| Compound | Case | Functional | Remark | Result |
|---|---|---|---|---|
| chlorine-terminated silicon (100) in the 2×1 reconstruction (one Cl at each end of every dimer) | one impact of a neutral 5 eV Cl atom, incident along the normal, aimed at a point 0.1 Å from the highest Si atom, on a line that passes 0.75 Å from Cl 1.9 Å above the top and 0.10 Å from Si at the top, slab at 0 K | RPBE on r2SCAN geometries | not checked against measurements; one trajectory, not a mean | lasting energy change (of the relaxed slab holding the Cl and whatever left it, at rest, over the untouched slab and the free projectile) -0.68 eV |
| fluorinated monoclinic HfO2(-111), with 18.3 F per nm² | one impact of a neutral 35 eV Ar atom, incident along the normal, aimed at a point 0.1 Å from the highest Hf atom, on a line that passes 0.54 Å from F 1.8 Å above the top and 0.10 Å from Hf at the top, slab at 0 K | DFT-r2SCAN | not checked against measurements; one trajectory, not a mean | residual energy change ΔE (relaxed slab and departed species at rest minus unperturbed slab and free projectile) 1.87 eV |
| bare W(100) | one impact of a neutral 15 eV He atom, incident along the normal, on a line that passes 1.46 Å from W at the top and 1.59 Å from W at the top, slab at 0 K | DFT-r2SCAN | not checked against measurements; one trajectory, not a mean; too near zero to tell its sign | residual energy change ΔE (relaxed slab and departed species at rest minus unperturbed slab and free projectile) 0.00 eV |
| bare Cu(111) | one impact of a neutral 50 eV Ar atom, incident along the normal, on a line that passes 0.71 Å from Cu at the top and 1.90 Å from Cu at the top, slab at 0 K | DFT-r2SCAN | not checked against measurements; one trajectory, not a mean | residual energy change ΔE (relaxed slab and departed species at rest minus unperturbed slab and free projectile) 1.60 eV |
| amorphous SiO2 (1.4 free OH nm⁻²) | one impact of a neutral 35 eV Ar atom, incident along the normal, aimed at a point 0.1 Å from the highest Si atom, on a line that passes 1.28 Å from O at the top and 1.96 Å from H 0.1 Å above the top, slab at 0 K | RPBE on r2SCAN geometries | not checked against measurements; a longer run might end differently; one trajectory, not a mean; a learned potential made the glass | residual energy change ΔE (relaxed slab and departed species at rest minus unperturbed slab and free projectile) 3.52 eV |